monoclinic AuSF (C2/m)
functional: r²SCAN+D3(BJ)
mean distance from Au to its 3 nearest neighbours: 2.303 Å